Simulation summary

crystal & space group & experimental value & theory & remark & formation energy [eV/atom] \\
\hline
AlIn₂Ga₂Sb₅ & P1 & - & DFT-PBE & doubtful: it includes the strain energy of another functional's geometry & -0.15 \\
AlB2-type TaB2 & P6/mmm & formation enthalpy -52 kcal/mol (AlB2 type, 298 K) & PET-OMat-S (machine-learned potential) & - & -0.64 \\
Ti₆CN₅ & P2/m & - & DFT-PBE & doubtful: it includes the strain energy of another functional's geometry & -1.57 \\
TaCl4 & C2/m & formation enthalpy -705 kJ/mol (monoclinic, 298 K) & PBE+D3(BJ) & - & -1.43 \\
ordered Sc₀.₂₅Ga₀.₇₅N & Pm-3m & - & DFT (LDA) & doubtful: it includes the strain energy of another functional's geometry & -0.77 \\
SnSi3O8 & C2/m & - & MACE-MPA-0 (machine-learned potential) & - & -2.45 \\
iridium ditelluride & C2/m & - & PET-MAD-S 1.6 (machine-learned potential) & - & -0.34 \\
ordered Al₀.₇₅In₀.₂₅Sb & P-43m & - & MACE-MPA-0 (machine-learned potential) & - & -0.15 \\
Rb₃Au₃Sb₂ & R-3m & - & PET-MAD-S 1.6 (machine-learned potential) & - & -0.54 \\
Ti2NbN3 & I4/mmm & - & DFT-PBE & doubtful: it includes the strain energy of another functional's geometry & -1.42 \\
α-NbPd₃ & - & - & DFT-PBE & doubtful: it includes the strain energy of another functional's geometry & -0.42 \\
Ba₃Sr₃Pb₂SO & I-42m & - & revTPSS & doubtful: it includes the strain energy of another functional's geometry & -1.23 \\
InGaAlN₃ & Cm & - & DFT-PBEsol & doubtful: it includes the strain energy of another functional's geometry & -0.60 \\
LaY₃N₄ & Pm-3m & - & optB88-vdW & doubtful: it includes the strain energy of another functional's geometry & -1.85 \\
CoCuInSb & Pmn21 & - & SevenNet-l3i5 (machine-learned potential) & - & -0.01 \\
In₂AlNAs₂ & Imm2 & - & SevenNet-0 (machine-learned potential) & doubtful: it relaxed to a cell whose proportions differ from the given one's by over 8% & -0.16 \\
Ag2CO3 & P21/m & formation enthalpy -506.14 kJ/mol (298 K) & DFT-PBEsol & - & -0.78 \\
W₂MoSi₆ & C2/m & - & DFT (LDA) & doubtful: it includes the strain energy of another functional's geometry & -0.48 \\
LaSO & Cmce & - & DFT-PBEsol & - & -2.73 \\
NbMoN₂ & P-6m2 & - & PW91 & doubtful: it includes the strain energy of another functional's geometry & -0.84 \\
titania & Pnma & TiO2 (phase not stated): formation enthalpy -218 kcal/mol, or -3.151 eV/atom (298 K) & DFT (LDA) & doubtful: it includes the strain energy of another functional's geometry & -3.32 \\
Sc5InN6 & C2/m & - & optB88-vdW & doubtful: it includes the strain energy of another functional's geometry & -1.78 \\
Ge₂Si₂N₄SO & Cm & - & DFT-PBE & - & -0.83 \\
WGeSi & I4mm & - & PET-OMat-S (machine-learned potential) & - & -0.10 \\